DFT results

orthorhombic AgRh3NiPt4 [Fmm2, #42] by r²SCAN+rVV10 (remark: doubtful: it includes the strain energy of another functional's geometry) -> energy of mixing ΔE_mix (reference states: AgRh3Pt5 and AgRh3Ni5, both in space group Fmm2) -27.94 meV atom⁻¹